crystal, space group, system, method, third-order anharmonic force in classically sampled thermal configurations as a percent of the harmonic force, four-phonon scattering as a percentage of all scattering of heat-carrying phonons, Wigner coherence term as a percentage of total κL
Mn3TeO6, R-3, at 300 K, r2SCAN+U, 15, 8, 13